{"compound": "Si2H6 on F-precovered Rh(111) (9.9 F/nm²)", "system": "1.01 nm² surface supercell", "method": "rev-vdW-DF2", "remark": "it may split as it lands", "minimum adsorbate–surface Si–Rh distance [Å]": 2.39, "minimum adsorbate–surface H–Rh distance [Å]": 1.62, "maximum Si–H bond distance in the adsorbate [Å]": 1.82, "Si–Si bond distance in the adsorbate [Å]": 2.35}